DFT results

Within r2SCAN+DMFT at 600 K with a fixed double counting, paramagnetic, Co2Pd3Zn4 (space group P4/nmm, no. 129) is found to have a DMFT spectral gap in the paramagnetic state of 0.0 eV and a DMFT long-time local moment along one axis in the paramagnetic state, maximum over sites of 1.00 μ_B.

Sr2NbVO6 (space group I4_1/amd, no. 141) was studied in r2SCAN, where its magnetization M equals 0.00 μB per atom.

Zr3Nb2Sn2Si (space group Cmcm, no. 63) was studied in r2SCAN, where its formation enthalpy equals -0.62 eV atom⁻¹.

Within r2SCAN, Mn9RuSn2 (space group P-3m1, no. 164) (remark: the magnetic order is undecided) is found to have a magnetization M of 0.29 μB per atom.

Within r2SCAN+U+rVV10, NiCoSnO5 (space group Cc, no. 9) is found to have a cell volume per atom of 10.6 Å3/atom.

InVTe3 (space group P2_1/m, no. 11) was studied in r2SCAN+rVV10 (remark: the magnetic order is undecided), where its largest site-resolved magnetic moment equals 2.06 μ_B, its saturation magnetization equals 0.16 T and its energy by which FM order is favored over the best competing order equals 0.0 meV per magnetic atom.

The (010) surface of Tl3In2O5(OH)5 (space group Pmn21) was studied in r2SCAN+rVV10, where its ionisation energy equals 5.89 eV.

Within r2SCAN, Mn2NiPdCu4 (space group P4/mmm, no. 123) is found to have a degree of spin polarisation of a current flowing in the best direction of 33 %, a largest altermagnetic band splitting of 0.65 eV, an average altermagnetic spin splitting of 0.078 eV and an energy of the lowest non-altermagnetic order relative to the lowest altermagnetic order of 12.0 meV per magnetic atom.

Ni6Ir (space group C2/c, no. 15) was studied in r2SCAN, where its cell volume per atom equals 11.2 Å3/atom.

Within r2SCAN, V3Ni2Si (space group Fd-3m, no. 227) (spin-restricted) is found to have a cell volume per atom of 12.2 Å3/atom.

GaBN2 (space group I-42d, no. 122) was studied in r2SCAN, where its cell volume per atom equals 8.3 Å3/atom.

The (001) surface of Zr6O2N (space group Pnnm, no. 58) was studied in r2SCAN, where its vacuum work function equals 2.94 eV.

Na3Si2NH4F20 (space group P1) was studied in r2SCAN, where its magnetization M equals 0.00 μB per atom.

Within r2SCAN+rVV10, GeTaWS7 (space group P-1) is found to have a formation enthalpy of -0.72 eV atom⁻¹.

HfZrCo4Si2 (space group P21/m) (no spin) was studied in r2SCAN, where its cell volume per atom equals 13.2 Å3/atom.

Within r2SCAN, Ba3YInSb4 (space group C2/m, no. 12) is found to have a formation enthalpy of -1.11 eV atom⁻¹.